Calculated properties

[r²SCAN+rVV10] a-Al2O3 with an OH site density of 7.2 sites/nm², reaction [C4H10N]* + MoO2Cl2 → Cl* + [C4H10N]MoO2Cl* at a full inhibitor layer of butylamine (bound by BuNH2 + OH* → C4H10N* + H2O; 3.6 per nm²), less one molecule per cell,, 1.11 nm² cell (remark: an unconfirmed saddle; one patch of a glass that a learned potential made; other bonds change too; the slab has a lower form): q_Bader of the reacting Al atom at the transition state = 2.58 e, q_Bader of the reacting N atom at the transition state = -1.20 e, q_Bader of the reacting Mo atom at the transition state = 2.49 e, q_Bader of the reacting Cl atom at the transition state = -0.59 e